Computed values

## B2GaAl2P5 in R3m, rhombohedral
r2SCAN+rVV10 results
theoretical band gap: 0.94 eV

## PdNi in C2/m, (100) surface, 8.5 Å film
DFT-PBEsol results
mean distance to the nearest neighbour: 2.500 Å
distance between the film's outermost nuclei: 6.528 Å
shortest distance between two atoms: 2.435 Å